Q: What does scalar-relativistic r2SCAN give for a pair of neutral N and Ne atoms in vacuum (lowest electronic state found, spin-unrestricted)?
A: The ⟨S²⟩ at 2.2 Å is 3.75, the ⟨S²⟩ at 2.4 Å is 3.75 and the ⟨S²⟩ at 2.6 Å is 3.75.

Task: estimate the scalar-relativistic r2SCAN result for an isolated pair of neutral Sn atoms (lowest electronic state found, spin-unrestricted).
Answer: ⟨S²⟩ at 1.4 Å 0.00, ⟨S²⟩ at 1.5 Å 0.00, ⟨S²⟩ at 1.6 Å 0.00, ⟨S²⟩ at 1.8 Å 0.00, ⟨S²⟩ at 2 Å 0.00 and ⟨S²⟩ at 2.2 Å 2.01

Q: What does scalar-relativistic r2SCAN give for an isolated pair of neutral C and Sr atoms (lowest electronic state found, spin-unrestricted)?
A: The ⟨S²⟩ at 0.4 Å is 0.68, the ⟨S²⟩ at 0.45 Å is 0.00, the ⟨S²⟩ at 0.5 Å is 0.00, the ⟨S²⟩ at 0.6 Å is 0.00, the ⟨S²⟩ at 0.7 Å is 0.00 and the ⟨S²⟩ at 0.8 Å is 0.00.

Q: What does scalar-relativistic r2SCAN give for a pair of neutral Na and As atoms in vacuum (lowest electronic state found, spin-unrestricted)?
A: The ⟨S²⟩ at 0.5 Å is 0.00, the ⟨S²⟩ at 0.6 Å is 0.70, the ⟨S²⟩ at 0.7 Å is 0.00, the ⟨S²⟩ at 0.8 Å is 0.00, the ⟨S²⟩ at 0.9 Å is 0.00 and the ⟨S²⟩ at 1 Å is 0.00.

Q: What does scalar-relativistic r2SCAN give for a pair of neutral Ne and Se atoms in vacuum (lowest electronic state found, spin-unrestricted)?
A: The ⟨S²⟩ at 1.6 Å is 0.00, the ⟨S²⟩ at 1.8 Å is 0.00, the ⟨S²⟩ at 2 Å is 2.01, the ⟨S²⟩ at 2.2 Å is 2.01, the ⟨S²⟩ at 2.4 Å is 2.01 and the ⟨S²⟩ at 2.6 Å is 2.01.

Q: What does scalar-relativistic r2SCAN give for an isolated pair of neutral B and La atoms (lowest electronic state found, spin-unrestricted)?
A: The ⟨S²⟩ at 1 Å is 0.00, the ⟨S²⟩ at 1.1 Å is 0.00, the ⟨S²⟩ at 1.2 Å is 0.00, the ⟨S²⟩ at 1.3 Å is 0.00, the ⟨S²⟩ at 1.4 Å is 0.00 and the ⟨S²⟩ at 1.5 Å is 0.00.

Task: estimate the scalar-relativistic r2SCAN result for a pair of neutral Li and Zn atoms in vacuum (lowest electronic state found, spin-unrestricted).
Answer: ⟨S²⟩ at 0.7 Å 0.76, ⟨S²⟩ at 0.8 Å 0.76, ⟨S²⟩ at 0.9 Å 0.76, ⟨S²⟩ at 1 Å 0.76, ⟨S²⟩ at 1.1 Å 0.76 and ⟨S²⟩ at 1.2 Å 0.76

Q: What does scalar-relativistic r2SCAN give for a pair of neutral Si and Ta atoms in vacuum (lowest electronic state found, spin-unrestricted)?
A: The ⟨S²⟩ at 1.2 Å is 3.76, the ⟨S²⟩ at 1.3 Å is 3.76, the ⟨S²⟩ at 1.4 Å is 3.77, the ⟨S²⟩ at 1.5 Å is 3.77, the ⟨S²⟩ at 1.6 Å is 3.77 and the ⟨S²⟩ at 1.8 Å is 3.78.

Task: estimate the scalar-relativistic r2SCAN result for an isolated pair of neutral P and Ta atoms (lowest electronic state found, spin-unrestricted).
Answer: ⟨S²⟩ at 0.25 Å 0.00, ⟨S²⟩ at 0.3 Å 0.00, ⟨S²⟩ at 0.35 Å 0.00, ⟨S²⟩ at 0.4 Å 0.00, ⟨S²⟩ at 0.45 Å 2.00 and ⟨S²⟩ at 0.5 Å 0.00

Q: What does scalar-relativistic r2SCAN give for a pair of neutral Si and Cs atoms in vacuum (lowest electronic state found, spin-unrestricted)?
A: The ⟨S²⟩ at 0.6 Å is 3.76, the ⟨S²⟩ at 0.7 Å is 3.76, the ⟨S²⟩ at 0.8 Å is 3.77, the ⟨S²⟩ at 0.9 Å is 3.77, the ⟨S²⟩ at 1 Å is 3.77 and the ⟨S²⟩ at 1.1 Å is 3.77.

Task: estimate the scalar-relativistic r2SCAN result for an isolated pair of neutral Mn and Ir atoms (lowest electronic state found, spin-unrestricted).
Answer: ⟨S²⟩ at 0.3 Å 2.01, ⟨S²⟩ at 0.35 Å 2.01, ⟨S²⟩ at 0.4 Å 2.01, ⟨S²⟩ at 0.45 Å 2.02, ⟨S²⟩ at 0.5 Å 2.02 and ⟨S²⟩ at 0.6 Å 6.01

Task: estimate the scalar-relativistic r2SCAN result for a pair of neutral F and Kr atoms in vacuum (lowest electronic state found, spin-unrestricted).
Answer: ⟨S²⟩ at 1.6 Å 0.75, ⟨S²⟩ at 1.8 Å 0.75, ⟨S²⟩ at 2 Å 0.75, ⟨S²⟩ at 2.2 Å 0.75 and ⟨S²⟩ at 2.4 Å 0.75